First-principles data

DFT (PBEsol) predicts that AlNiSn (space group I4mm) has a crystal density of 6.793 g cm⁻³, a mean nearest-neighbour (NN) spacing of 2.575 angstrom, a cell length a of 2.968 angstrom, a cell length c of 11.34 angstrom and a mean distance between the nickel site and the 14 closest atoms of 2.924 angstrom.
B1WC predicts that Li₂MgS₄Si (space group I-4) ((001) in-plane biaxial strain of -2%) has a theoretical energy gap of 4.54 eV.
optB88-vdW gives Pd₂Te₃ (space group R-3m) a mean density of states in a window of roughly ±0.2 eV centred on E_F of 0.574 states/eV per atom.
r2SCAN meta-GGA gives FeNi₁₄Pt (space group Amm2) ((100) in-plane biaxial strain of -0.75%) a mean density of states in a window of roughly ±0.4 eV centred on E_F of 1.036 states/eV per atom, a spin polarization around the Fermi energy of -73.19 %, a maximum spin magnetic moment on a single atom of 3.188 Bohr magnetons, an E_strained − E_unstrained of 1.878 meV per atom and an average of the two in-plane principal stresses (tension taken as positive) of -3.541 GPa.
r2SCAN meta-GGA gives Zr2TiCu3 (space group P4/mmm) a magnetic moment per atom of 0.42 μB per atom.
PET-MAD-S 1.6 (machine-learned potential) gives Cd₅Hg₂Se₇ (space group R3m) a K_0 of 48 GPa.
vdW-DF-cx predicts that TaPd2In (space group P4/mmm) (remark: without LO-TO splitting) has a top zone-centre optical mode of 168 cm⁻¹.
MACE-MPA-0 (machine-learned potential) gives Au₃NiTi₄ (space group P4/mmm) a heat of formation of -0.34 eV per atom.
vdW-DF-cx predicts that In₃Pt₂ (space group P-3m1) (uniaxially strained by -3% along [0001]) has a volume per atom of 20.2 Å^3/atom.
HSE06 hybrid DFT predicts that Cd₅Mg₂S₅Se₂ (space group Cm) has a strong optical absorption onset E_onset at 10 μm⁻¹ of 3.603 eV, a 589 nm reflectivity of 17.19 %, a refractive index n (λ = 589 nm) of 2.416, an Im(ñ) at 589 nm of 0.003, a refractive index n (λ = 193 nm) of 2.536 and an Im(ñ) at 193 nm of 1.576.
optB86b-vdW predicts that PdPt₇ (space group Fm-3m) (pressure: 12 GPa) has a mean density of states in a window of roughly ±0.2 eV centred on E_F of 1.783 states/eV per atom.
TPSS gives silver gallium telluride (AgGaTe₂) (space group I4/mcm) a mean density of states in a window of roughly ±0.2 eV centred on E_F of 0.180 states/eV per atom.
r2SCAN meta-GGA predicts that AlHfNi₆ (space group Amm2) (using the HfPd₆Al cell parameters) has a magnetic moment per atom of 0.10 μB per atom.
SCAN gives L1₂-ordered AgPt₃ (ε = +1% along [110], all other strain components zero) (remark: doubtful) a mean density of states in a window of roughly ±0.2 eV centred on E_F of 0.871 states/eV per atom.
r2SCAN meta-GGA predicts that GePtZr (space group Pnma) (+1% biaxial (001) strain at constant perpendicular cell length) has a mean density of states in a window of roughly ±0.4 eV centred on E_F of 0.254 states/eV per atom, an E_strained − E_unstrained of 4.003 meV per atom and an average of the two in-plane principal stresses (tension taken as positive) of 3.830 GPa.
PET-OMat-S (machine-learned potential) gives WMoRuNi (space group Pmm2) (-1.6% uniaxial strain along [010]) a volume per atom of 14.1 Å^3/atom.